DFT results

Task: estimate the HSE06 result for the Cl–H complex (Cl_{S}–H_{i}) in tungstenite (tungsten(IV) sulfide) in No. 194 (2H polytype, at the measured lattice, charge 0, Cs symmetry).
Answer: length of the defect's H-W bond 1.615 Å